regular Si atom (as a self-trapping site) near the interface of SiO2 on Si(110), 4.0 Å into the amorphous SiO2 from interface 2, at a site bonded to 4 O, Fermi level at the VBM of Si
functional: r2SCAN meta-GGA
remark: one site in one model; not checked against measurements
ΔE$_f$ for charge 0 relative to the neutral site as built: 0.00 eV

a regular Si atom (as a self-trapping site) near the interface of HfO2/SiO2 on Si0.75Ge0.25(001) strained to Si, 2.4 Å into the amorphous SiO2 from interface 4, the lower (001) face of Si0.75Ge0.25 against SiO2, at a site bonded to 4 O, Fermi level at the VBM of Si0.75Ge0.25
functional: HISS
remark: one site in one model; not checked against measurements
ΔE$_f$ for charge 0 relative to the neutral site as built: 0.00 eV